Simulation summary

[r²SCAN+SOC] Sc2AgGa (space group P4/mmm, tetragonal): formation energy per atom = -0.5 eV/atom
[HSE06] W2NiB2 (space group Immm, orthorhombic), (010) facet, t_film = 4.5 Å: ionization potential (IP) = 5.2 eV
[MACE-MPA-0 (machine-learned potential)] ScTiCu4Al2 (space group I41/amd, tetragonal): formation energy per atom = -0.4 eV/atom
[HSE06] MgRh2 (space group Fd-3m), Pt substituting for Rh, 1 in 16: density of states N(E) averaged over approximately E_F ± 0.4 eV = 0.552 states/eV per atom
[PBEsol] HfMoSb4 (space group Cm, monoclinic), point defect As_Sb (next to 3 Hf and 2 Mo), site fraction 1/32: substitutional energy = -0.2 eV
[MACE-MPA-0 (machine-learned potential)] YCo2Ge2 (space group Cmme, orthorhombic), point defect Zn_Co (5-fold site), site fraction 1/12: substitutional energy = 0.5 eV
[PET-MAD-S 1.6 (machine-learned potential)] PdAu2Al6 (space group Immm, orthorhombic), (001) facet, t_film = 12.6 Å: surface energy σ = 1.2 J m-2
[HSE06] Ir3Si2 (space group P-3m1): density of states N(E) averaged over approximately E_F ± 0.4 eV = 0.155 states/eV per atom
[PET-OMat-S (machine-learned potential)] MoWP2O8F2 (space group P-1, triclinic): VRH shear modulus G = 20.24 GPa, Young's modulus E in the Hill approximation = 54.00 GPa, highest Gamma-point phonon wavenumber of the calculated cell = 1121 cm-1, formation energy referenced to the C2/c phases of WPO4F and MoPO4F = -2.405 meV/atom, isotropic Poisson ratio (VRH) = 0.334, polycrystalline longitudinal sound velocity = 4.369 km/s
[SevenNet-0 (machine-learned potential)] RbCl2F (space group Cm, monoclinic), point defect O_F, site fraction 1/9: substitutional energy = 1.8 eV
[PBEsol+DMFT] In3S4 (space group I41/amd, tetragonal), point defect Ru_In (6-fold site), site fraction 1/12: largest paramagnetic-state d-shell local moment at long times = 0.038 μ_B, largest instantaneous d-electron local moment = 1.306 μ_B
[PBEsol] BaGa2O4 (barium gallate) (space group Ama2, orthorhombic), point defect Zn_Ga, site fraction 1/12: average distance from the dopant site to its 4 nearest neighbors = 1.912 Å, atomic volume change ΔΩ/Ω_0 = -0.083 %
[PBEsol] bcc vanadium metal, point defect Bi_V, site fraction 1/32: density of states N(E) averaged over approximately E_F ± 0.4 eV = 1.428 states/eV per atom
[PET-OMAD-S (machine-learned potential)] Ti2ZnN (space group P63/mmc, hexagonal), point defect Pb_Ti, site fraction 1/16: substitutional energy = 3.5 eV
[LDA] Ca4Mg (space group P-421c, tetragonal), (001) facet, t_film = 11.5 Å: density of states N(E) averaged over approximately E_F ± 0.2 eV = 1.349 states/eV per atom
[vdW-DF3-opt2] γ-MoC (space group P-6m2): density of states N(E) averaged over approximately E_F ± 0.4 eV = 0.234 states/eV per atom